DFT (PBEsol) predicts that CsKAuP (P2$_{1}$/m, monoclinic) (under 1 GPa) has a computed band-gap energy of 0.72 eV.

DFT (PBEsol) predicts that NbWRuCu (Pmm2) has a K$_{0}$ of 253 GPa.

WC predicts that Mg$_{2}$ScCu (P4mm, tetragonal) has a density of states N(E) averaged over approximately E$_{F}$ ± 0.2 eV of 0.598 states/eV per atom.

r2SCAN+D4 predicts that AuBiS2 (R-3m) has a hole effective mass m$_{h}$* harmonically averaged over directions of 0.584 m₀.

PET-MAD-S 1.6 (machine-learned potential) predicts that BeZn4S4Te (R3m) (-1.2% uniaxial strain along [11-20]) has a softest optical mode frequency at q = 0 (negative if unstable) of 39.15 cm^-1.

BEEF-vdW gives ScIn$_{3}$ (Fm-3m, cubic) a computed band-gap energy of 0.00 eV.

HISS+SOC predicts that Rb$_{2}$TlI$_{3}$ (Immm, orthorhombic) ((001) biaxial strain, ε$_{∥}$ = +1.5%, ε$_{⊥}$ = 0) has a computed minimum direct band gap of 3.840 eV, an E(ε) − E(0) of 1.776 meV/atom and an average in-plane stress (σ$_{xx}$ + σ$_{yy}$)/2 (tensile > 0) of 0.378 GPa.

TM predicts that InSnCrF$_{6}$ (P3, trigonal) has a hole effective mass m$_{h}$* harmonically averaged over directions of 3.814 m₀ and a maximum local spin moment of 2.808 μ_B.